Computed values

reaction O2* → 2 O* on Ru(10-15) precovered with 0.6 cymene per nm², 1.69 nm² cell, cymene: p-cymene
functional: rev-vdW-DF2
remark: this method missed its lab check on clean surfaces' barriers; an adsorbed state may be short-lived; it may split as it lands; the search may have missed a lower arrangement of the layer
activation barrier from the adsorbed reactant: 0.19 eV

cyclo[C(CH2CH)CHCHCHCH]* + * → cyclo[C(CH2C)CHCHCHCH]* + H* over Ir(100)
functional: optB88-vdW//rev-vdW-DF2
remark: the same calculation in rev-vdW-DF2 missed its lab check
activation barrier from the adsorbed reactant: 0.72 eV

elementary step SiICH3* → CH3* + SiI* over silicon-terminated ZrSi2(021) indexed with c < a < b
functional: r²SCAN+rVV10//rev-vdW-DF2
remark: the same calculation in rev-vdW-DF2 missed its lab check
activation barrier from the adsorbed reactant: 1.45 eV

the reaction Rh(EtCp)(cod)* → Rh(cyclo[CH2CH2CHCHCH2CHCHCH])(EtCp)* + H* on Rh(111) precovered with 5.7 NH per nm², 1.57 nm² cell, cod: 1,5-cyclooctadiene
functional: r²SCAN+rVV10//rev-vdW-DF2
remark: the same calculation in rev-vdW-DF2 missed its lab check on clean surfaces' barriers; the slab's lower magnetic state isn't used
activation barrier from the adsorbed reactant: 0.95 eV

the reaction Al(CH3CH(CH2)CH3)3* → Al(CH3CH(CH2)CH3)2* + CH3CH(CH2)CH3* on Al/Cu-terminated η2-CuAl(001) (axes b < c < a)
functional: r²SCAN+rVV10//rev-vdW-DF2
remark: the same calculation in rev-vdW-DF2 missed its lab check; a pose with a barely broken bond is lower
activation barrier from the adsorbed reactant: 0.24 eV

decomposition of CH3CH(CH3)OH* to CH3CH(CH3)O* + H* on the (110) surface of molybdenum precovered with ethylbenzene at 1.7 molecules per square nanometer, 1.75 nm² cell, PhEt: ethylbenzene
functional: optB88-vdW//rev-vdW-DF2
remark: the same calculation in rev-vdW-DF2 missed its lab check on clean surfaces' barriers; the search may have missed a lower arrangement of the layer
activation barrier from the adsorbed reactant: 0.29 eV

CH3CH(CH3)NCHCHNC(CH3)CH3* → CH3C(CH3)NCHCH* + CH3CH(CH3)N* on Al-terminated Ni2Al3(10-11)
functional: rev-vdW-DF2
remark: this method missed its lab check
activation barrier from the adsorbed reactant: 1.16 eV

Al(N(CH3)2)2(EtCp)* → Al(N(CH3)2)2* + EtCp* on the Al-terminated (100) surface of RuAl
functional: optB88-vdW//rev-vdW-DF2
remark: the same calculation in rev-vdW-DF2 missed its lab check; an adsorbate's ring lies on the surface, and has nearly left its metal
activation barrier from the adsorbed reactant: 0.55 eV